Crystal & Space group & Functional & Result \\
\hline
RbZnScF6 & P4/nmm & r2SCAN meta-GGA & average volume per atom 15 Å3/atom \\
Ta4VB4 & C2/m & GGA-PBE & mass density 12.96 g/cc; energy relative to the most stable decomposition products 59 meV atom⁻¹; atomisation energy per atom 7.72 eV per atom; DOS at E$_{F}$ 0.27 per eV per atom \\